Calculated properties

* Mo (space group Im3̄m), substitutional Ni (Ni(Mo)): r2SCAN meta-GGA defect relaxation volume (216-site supercell) -4.4 Å^3, minimum interatomic distance between the defect atom and Mo 2.74 Å, Bader charge on the Ni point-defect atom -0.45 e
* aqueous reaction H2O + [PH(O)2(OPH(O)2)]²⁻ → [PH(O)2(OH)]⁻ + [PH(O)2(OH)]⁻, undissociated species, c = 1 mol/L, pure H2O as implicit solvent only: PBE0-D3(BJ)/SMD//B3LYP-D4 (remark: checked against only a few measurements; continuum solvation is poor at so high a charge) free energy of reaction ΔG_r (T = 25 °C) -13.1 kJ/mol